Calculated properties

Crystal & Space group & Case & Theory & Result \\
\hline
Ti3Ge2 & P4/mbm & (110) surface, slab: large & BEEF-vdW, on RPBE's structures & adsorption energy ΔE_H calculated with the BEEF-vdW functional -1.11 eV \\
iridium diboride(110) surface & Pmmn & - & BEEF-vdW, on RPBE's structures & adsorption energy ΔE_H calculated with the BEEF-vdW functional -0.60 eV; BEEF-vdW adsorption energy of CO -1.19 eV; difference in adsorption energies (H minus CO) at the BEEF-vdW level 0.59 eV \\
Ni$_2$Ga$_3$ intermetallic & P$\bar{3}$m1 & (0001) face, slab: large & BEEF-vdW, on RPBE's structures & adsorption energy ΔE_H calculated with the BEEF-vdW functional 0.06 eV; BEEF-vdW adsorption energy of CO -0.68 eV; difference in adsorption energies (H minus CO) at the BEEF-vdW level 0.75 eV \\
Sr3NiZn2 & Pnma & (101) surface, slab: large & BEEF-vdW, on RPBE's structures & adsorption energy ΔE_H calculated with the BEEF-vdW functional -0.42 eV; adsorption energy ΔE_S calculated with the BEEF-vdW functional -3.20 eV; ΔE_H* − ΔE_S* from BEEF-vdW 2.77 eV \\
HfTaB2 & Amm2 & (001) surface & BEEF-vdW, on RPBE's structures & adsorption energy ΔE_H calculated with the BEEF-vdW functional -0.98 eV \\
rhodium lead sulfide Rh$_3$Pb$_2$S$_2$ & R$\bar{3}$m & (0001) face & BEEF-vdW, on RPBE's structures & adsorption energy ΔE_H calculated with the BEEF-vdW functional -0.10 eV; adsorption energy ΔE_S calculated with the BEEF-vdW functional -0.86 eV; ΔE_H* − ΔE_S* from BEEF-vdW 0.76 eV \\
Mn$_2$CoAl intermetallic & F$\bar{4}$3m & (110) face & BEEF-vdW, on RPBE's structures & adsorption energy ΔE_H calculated with the BEEF-vdW functional -0.57 eV; BEEF-vdW adsorption energy of CH$_3$ 0.31 eV; difference in adsorption energies (H minus CH$_3$) at the BEEF-vdW level -0.88 eV \\
Mo3Sb7 & Im-3m & (211) surface & BEEF-vdW, on RPBE's structures & adsorption energy ΔE_H calculated with the BEEF-vdW functional -0.37 eV; adsorption energy ΔE_Cl calculated with the BEEF-vdW functional -1.55 eV; ΔE_H* − ΔE_Cl* from BEEF-vdW 1.17 eV \\